Simulation summary

SnPbSeTe in P2₁/m, -2.4% biaxial strain in the (100) plane | PBEsol | d_max from Te to its first coordination shell 3.196 Å | strain along the (100) plane normal 1.876 %
Mo₄S₅Te₃ in Pm, +1% uniaxial strain along [010] | PBE+D3(BJ) | d_max from Te to its first coordination shell 2.707 Å | ⟨ε_⊥⟩ -0.184 %
W2S3Te in Imm2, -0.5% uniaxial strain along [100] | PBE+D3(BJ) | d_max from Te to its first coordination shell 2.716 Å | ⟨ε_⊥⟩ 0.082 %
Cd₂Zn₄S₃Te₃ in Cm, +3% biaxial strain in the (001) plane | r2SCAN | d_max from Te to its first coordination shell 2.841 Å | strain along the (001) plane normal -3.196 %
Cd3MnTe4 in Pmm2, +1.5% biaxial strain in the (001) plane | r2SCAN | d_max from Te to its first coordination shell 2.852 Å | strain along the (001) plane normal -2.076 %
Zn₄Te₂SSe in Amm2, at 4 GPa | PBEsol | d_max from Te to its first coordination shell 2.561 Å | volume change -5.699 %
SnGeTe₂ in Pmn2₁, -0.8% biaxial strain in the (010) plane | rVV10 | d_max from Te to its first coordination shell 3.038 Å | strain along the (010) plane normal 0.310 %
Cd₃HgTe₄ in Cm, -1.5% biaxial strain in the (010) plane | PBEsol | d_max from Te to its first coordination shell 2.814 Å | strain along the (010) plane normal 1.638 %
Sn2CTe6 in C222, at 2 GPa | PBE | d_max from Te to its first coordination shell 2.808 Å | volume change -9.458 %
Sb2As2Se3Te3 in Pm, +1.2% uniaxial strain along [100] | PBE+D3(BJ) | d_max from Te to its first coordination shell 3.293 Å | ⟨ε_⊥⟩ -0.544 %
GeSc₂Se₂Te₂ in Pmm2, +1.5% biaxial strain in the (010) plane | PBE | d_max from Te to its first coordination shell 3.019 Å | strain along the (010) plane normal -0.407 %
In₂TeS in Fmmm, +0.8% biaxial strain in the (001) plane | r2SCAN | d_max from Te to its first coordination shell 2.825 Å | strain along the (001) plane normal -0.605 %
Ge₂TeSe in Pmc2₁, -2.4% uniaxial strain along [100] | rev-vdW-DF2 | d_max from Te to its first coordination shell 2.828 Å | ⟨ε_⊥⟩ 1.009 %
Pt4S3Se3Te2 in Pm, +4.5% uniaxial strain along [100] | PBE+D3(BJ) | d_max from Te to its first coordination shell 2.672 Å | ⟨ε_⊥⟩ -0.672 %
BiVTe₄ in P2/m, -2.4% biaxial strain in the (001) plane | PBEsol | d_max from Te to its first coordination shell 2.681 Å | strain along the (001) plane normal 1.569 %
monoclinic NbTe₂, at 6 GPa | PBE+D3(BJ) | d_max from Te to its first coordination shell 2.836 Å | volume change -8.354 %